Computed values

- bare ruthenium(0001), reaction Ru(dmbd)(CO)3 → Ru(dmbd)(CO)2* + CO* (Ru(dmbd)(CO)3 = tricarbonyl(2,3-dimethylbutadiene)ruthenium) at a full inhibitor layer of acetic acid (bound by AcOH → C2H3O2* + ½ H2; 7.6 per nm²), surface cell area 1.57 nm², p = 10 Pa: transition-state theory on rev-vdW-DF2//r2SCAN+rVV10 (remark: not checked against measurements; a surface atom is drawn up, over an unknown barrier; from a constrained structure, not a true saddle; other bonds change too; the final products' energy is unknown; the inhibitors move aside, over an unknown barrier; the top may be a constrained point on the way into the layer; with estimated vibrations) common logarithm of the net per-site reaction rate in s⁻¹ at 150 °C, competition from other reactions ignored -63.5, common logarithm of the net per-site reaction rate in s⁻¹ at 250 °C, competition from other reactions ignored -51.9, common logarithm of the net per-site reaction rate in s⁻¹ at 350 °C, competition from other reactions ignored -44.0
- atomic H adsorbed on bare β-Si3N4(10-10), θ = 0.76 nm⁻²: r2SCAN+rVV10 closest bonding distance of adsorbate H to surface Si 1.47 Å
- BCl3 adsorbed on Mo(321) precovered with 23.4 B per nm², 1.11 nm² cell: RPBE//rev-vdW-DF2 (remark: the same calculation in rev-vdW-DF2 missed its lab check on clean surfaces; the surface itself rearranges; the layer rearranges into a lower form than its reference; an adsorbed state may be short-lived; the layer has a lower arrangement that the search missed) adsorbate binding energy (negative = attractive) 0.22 eV, weakening of adsorption relative to the clean surface (positive if weaker) 1.52 eV
- La2O3 (P-3m1), A-type structure, in shear on (11-20) along [0001], other stresses relaxed: PBEsol (remark: the indices depend on the axes' setting, which may be turned 180° about c from the usual one) shear stress based on instantaneous area at a shear strain γ of 21% 5.78 GPa, shear stress based on instantaneous area at a shear strain γ of 24.5% 5.82 GPa, shear stress based on instantaneous area at a shear strain γ of 28% 5.89 GPa, shear stress based on instantaneous area at a shear strain γ of 31.5% 5.97 GPa, shear stress based on instantaneous area at a shear strain γ of 35% 5.99 GPa, shear stress based on instantaneous area at a shear strain γ of 36.8% 5.97 GPa
- TaF_ads + H_ads -> Ta_ads + HF_ads on TaSi2(10-12) (Si-terminated): RPBE//rev-vdW-DF2 (remark: this method puts whole depositions too far uphill) ΔrE for separately adsorbed species 2.54 eV
- α-cristobalite SiO2(101) with a single-silanol density of 4.9 nm⁻², band of the twist of SiH2 bonded to two O (one mode per cell) at the reacting site after the step O-SiH3* + H2O → O-SiH2(OH)* + H2 (earlier: SiH3(NiPr2) binds at O-H and loses NiPr2 as HNiPr2), lateral cell size 1.6 nm²: r2SCAN+rVV10 (remark: such values missed their lab check in r2SCAN+rVV10; the product may have lower forms) vibrational frequency in the harmonic approximation 780 cm^-1, harmonic vibrational frequency upon H-to-D isotopic substitution 571 cm^-1
- free-standing (111) slab of cubic (Fm-3m) HfO2 with 8 cation layers, no adsorbates, symmetry imposed: one-shot HSE06 on r2SCAN+rVV10 orbitals and geometries (remark: not checked against measurements; keeps its phase only while its symmetry is held; the k-mesh can miss a band edge) depth of the bulk conduction band minimum below the mean vacuum level of the two faces 2.45 eV
- SiClI3* → SiClI2* + I* on Si-terminated TiSi(210) (b < c < a): RPBE//rev-vdW-DF2 (remark: an adsorbate has partly split; it probably has a faster way to split) energy barrier for the surface reaction from the adsorbed initial state 0.29 eV
- aqueous [Zn(C7H6N2)(OH)(H2O)2]⁺, tetrahedral, singlet, ligand bound by 1 ring N, protonated at ring N; ligand, in any protonation state: benzimidazole: ωB97M-V/SMD//B3LYP-D4 with no outer waters HOMO energy -9.076 eV, E_LUMO (possibly a diffuse state) 0.416 eV, continuum solvation energy -334.2 kJ/mol, dipole moment relative to the centre of mass 14.12 D
- a 4-layer stack of GaS in AbbA BccB AbbA BccB stacking, sites lettered from the bottom, anions in capitals: HSE06 on r2SCAN+rVV10 geometries (remark: not checked against measurements) share of the CBM partial charge density in layer 1 from the bottom 6 %, share of the CBM partial charge density in layer 2 from the bottom 45 %, share of the CBM partial charge density in layer 3 from the bottom 39 %, share of the CBM partial charge density in layer 4 from the bottom 9 %
- diamond (C), point defect Gd_C: DD-RSH-CAM (remark: not converged with the cell's size; this method missed its lab check; 4f levels left out) (2+/+) level relative to the valence band maximum 0.49 eV, (2+/+) level's depth below the conduction band minimum 5.07 eV, (+/0) level relative to the valence band maximum 1.33 eV, donor ionization energy (+/0) 4.22 eV, acceptor ionization energy (0/-) 2.47 eV, (0/-) level's depth below the conduction band minimum 3.09 eV
- amorphous InGaZnO4 of low density (5.53 g/cm³), O atom (bonded to 1 In and 2 Ga; 3.44 Å from the defect) at an O vacancy holding one H (charge +1; as H on metal; the missing O was bonded to 1 Ga and 2 Zn; nearest metals Ga at 1.7 Å, Zn at 2.0 Å, Ga at 3.0 Å, Zn at 3.1 Å and Ga at 3.7 Å): LAK on r2SCAN geometries (remark: such values missed their lab check; a learned potential made the glass) ¹⁷O quadrupole coupling constant (C_Q) 5.11 MHz